r2SCAN ΔSCF predicts that a metal with a share of the trapped electrons at interstitial H (charge -1; with two electrons trapped on metals) in Ga-Zn-O in the amorphous phase (Ga:Zn at. ratio 1:2) (remark: not checked against measurements; a learned potential made the glass; some sites may ionize in a larger cell; some sites aren't minima in HSE06; most sites include a lasting rearrangement of the glass; most sites are probably less stable than at charge +1) has a site-to-site variation (1σ) in the Ga 2p core-level shift across the 18 sites where the atom in question is Ga of 0.34 eV.
HSE06 ΔSCF on r2SCAN geometries predicts that the nearest metal to an H on metal at an O vacancy holding one H (charge +1) in amorphous oxide with a metal composition of In:Ga:Zn = 3:1:1 (remark: not checked against measurements; a learned potential made the glass; some sites include a lasting rearrangement of the glass) has a site-to-site variation (1σ) in the Ga 2p core-level shift across the 8 sites where the atom in question is Ga of 0.35 eV and a site-to-site variation (1σ) in the In 3d core-level shift across the 10 sites where the atom in question is In of 0.20 eV.
HSE06 ΔSCF on r2SCAN geometries gives the metal atom (of those within 4 Å) whose 1s level changes most at an O vacancy (charge +2) in amorphous InGaZnO4 (cooled at 3 K/ps) (remark: not checked against measurements; a learned potential made the glass; some sites aren't minima in HSE06; most sites include a lasting rearrangement of the glass) a site-to-site variation (1σ) in the Ga 2p core-level shift across the 11 sites where the atom in question is Ga of 0.61 eV.
r2SCAN ΔSCF gives a metal with a share of the trapped electrons at an O vacancy holding one H (charge -1; with two electrons trapped on metals) in amorphous oxide with a metal composition of In:Ga:Zn = 1:1:2 (remark: not checked against measurements; a learned potential made the glass; some sites may ionize in a larger cell; some sites include a lasting rearrangement of the glass; most sites are probably less stable than at charge +1) a site-to-site variation (1σ) in the Ga 2p core-level shift across the 12 sites where the atom in question is Ga of 0.24 eV and a site-to-site variation (1σ) in the In 3d core-level shift across the 23 sites where the atom in question is In of 0.25 eV.
r2SCAN ΔSCF gives the nearest metal to an H on metal at an O vacancy holding one H (charge -1; with two electrons trapped on metals) in amorphous oxide with a metal composition of In:Ga:Zn = 2:1:1 (remark: not checked against measurements; a learned potential made the glass; most sites may ionize in a larger cell; some sites aren't minima in HSE06; some sites include a lasting rearrangement of the glass; most sites are probably less stable than at charge +1) a site-to-site variation (1σ) in the Ga 2p core-level shift across the 10 sites where the atom in question is Ga of 0.34 eV.
LAK ΔSCF on r2SCAN geometries gives the metal atom (of those within 4 Å) whose 1s level changes most at interstitial H (charge +1) in amorphous oxide with a metal composition of In:Ga:Zn = 1:4:1 (remark: not checked against measurements; a learned potential made the glass; some sites include a lasting rearrangement of the glass) a site-to-site variation (1σ) in the Ga 2p core-level shift across the 24 sites where the atom in question is Ga of 0.23 eV and a site-to-site variation (1σ) in the Zn 2p core-level shift across the 5 sites where the atom in question is Zn of 0.52 eV.